Computed values

At the MACE-MPA-0+D3(BJ) (machine-learned potential) level, Li2GeO3 (Cc) shows a ΔEf of -2.16 eV atom⁻¹.
At the DFT (PBEsol) level, CrGeS2 (R-3m) (remark: not the ground state) shows a density of states N(E) averaged over approximately EF ± 0.2 eV of 0.613 states/eV per atom, an average vF of 3.383 10⁵ m/s, a spin polarization P close to the Fermi level of 73.65 %, a shear modulus (VRH average) of 19.39 GPa, a VRH-averaged elastic modulus E of 53.03 GPa and a second-order elastic constant C11 of 87.04 GPa.
According to DFT (PBEsol), SrPbAs (Cmcm) has a bulk modulus of 41 GPa.
According to r2SCAN meta-GGA, Mg3HgSe3Te (P3m1) ((11-20) in-plane biaxial strain of -1.2%) has a strain energy per atom of 1.620 meV atom⁻¹ and an avg. in-plane stress (+ = tension) of -0.742 GPa.
According to PBEsol+DMFT, Pt3Pd2 (P-3m1) has a largest long-lived d-shell local moment in the paramagnetic state of 0.103 μB, a largest instantaneous d-shell magnetic moment of 0.741 μB and a m*/m_band of 1.074.
According to PBE0, CdMgGe2As4 (I-4) (ε_[100] = +1%, uniaxial) has a wavenumber of the lowest-lying optical phonon at the Brillouin zone centre (negative if imaginary) of 60.84 1/cm.
At the r2SCAN meta-GGA level, Pb5S4Se (C2/m) (remark: doubtful) shows an electron effective mass m* of 0.17 m_e.
At the r2SCAN meta-GGA level, BaMgGeSe4 (P4/nbm) shows an electron effective mass m* of 0.46 m_e.
According to DFT (PBEsol), Ni5Ta (F-43m) (ε_[111] = +1.2%, uniaxial) has a wavenumber of the lowest-lying optical phonon at the Brillouin zone centre (negative if imaginary) of 95.70 1/cm.
At the revTPSS level, HfZnIn2N4 (Pm) shows a hole effective mass (harmonic mean over directions) of 0.275 m_e.
According to Stillinger-Weber (force field), Cd5S2Se3 (R3m) (+1% biaxial strain in the (0001) plane, other dimensions held) has a strain energy per atom of 2.277 meV atom⁻¹ and an avg. in-plane stress (+ = tension) of 1.349 GPa.
According to PET-OMAD-S (machine-learned potential), LaScSi (I4/mmm) (remark: without LO-TO splitting) has a highest phonon wavenumber at q = 0 (without LO–TO splitting) of 306 1/cm.